monoclinic BiSbTe3 in P2/m, pressurized to 1 GPa
functional: optB88-vdW
lowest optical phonon at the zone centre (negative if imaginary): 33.18 cm⁻¹

tetragonal ZnCa4O5 in I4, under +3.6% shear between [001] and [110]
functional: vdW-DF3-opt1
calculated smallest direct gap: 3.154 eV

tetragonal Al3GaP2Sb2 in P-4m2, -1% uniaxial deformation along [001]
functional: PBEsol
calculated smallest direct gap: 0.750 eV

tetragonal B3N2P in I-4m2, -0.8% uniaxial deformation along [110]
functional: r2SCANh
calculated band gap: 2.1 eV

monoclinic PbSrBa2Se4 in P2/m
functional: r2SCAN
calculated smallest direct gap: 2.656 eV

hexagonal MnCo4Fe in P6/mmm, -2.4% uniaxial deformation along [0001]
functional: PBEsol
remark: doubtful
volume: 10 Å³/atom

orthorhombic ZnPdMg in Amm2
functional: OFR2
density of states within about 0.2 eV of the Fermi level: 0.261 states/eV per atom

SrHg2In2 in I4/mmm
functional: PET-OMAD-S (machine-learned potential)
lowest optical phonon at the zone centre (negative if imaginary): 29.70 cm⁻¹

Hg2Zn3SeTe4 in R3m
functional: PET-OMAD-S+D3(BJ) (machine-learned potential)
bulk modulus: 52 GPa

tetragonal PbZnSb2 in I-42d
functional: HISS
volume: 32 Å³/atom

orthorhombic CaLi2I4 in Cmmm
functional: r2SCAN
static permittivity: 23

orthorhombic La4O4TeS in Cmmm
functional: HSE06
calculated band gap: 3.3 eV

tetragonal Ga5InSc4La2 in I4/mmm
functional: r2SCAN
energy of formation: -0.6 eV/atom

trigonal Al3GaN2P2 in P3m1
functional: r2SCAN
lattice constant a: 3.503 Å
lattice constant c: 11.54 Å
density: 3.259 g/cm³
mean distance to the nearest neighbour: 2.063 Å
shortest distance from Ga to its first shell of neighbours: 1.937 Å
longest distance from Ga to its first shell of neighbours: 2.092 Å

cubic barium aluminum niobate in Fm-3m, in the unit cell of Ba2AlBiO6
functional: SevenNet-0 (machine-learned potential)
lowest optical phonon at the zone centre (negative if imaginary): -47.63 cm⁻¹

CuAlSiSe4 in I-4
functional: PET-MAD-S 1.6 (machine-learned potential)
shear modulus (Hill average): 25.94 GPa
Young's modulus (Hill average): 65.19 GPa
elastic constant C11: 66.94 GPa
elastic constant C12: 23.83 GPa
elastic constant C13: 38.78 GPa
elastic constant C33: 68.60 GPa